We ran r2SCAN on Li4PdNp3S8 (space group C2/m) and found that its μ_0M_s is 0.12 T and its spin polarization P at the Fermi energy is 25 %.